Formula	System	Theory	Remark	Electron affinity (EA) at the higher-vacuum-level face [eV]	χ (surface with lower E_vac) [eV]
unsupported 5-cation-layer Hf0.5Zr0.5O2 (111) slab cleaved from the monoclinic P21/c phase	Hf and Zr in alternate planes, with 4 HF taken up on each face per 49 Å² cell	r²SCAN+rVV10	not checked against measurements; sensitive to the arrangement of H; the k-mesh can miss a band edge	3.51	3.47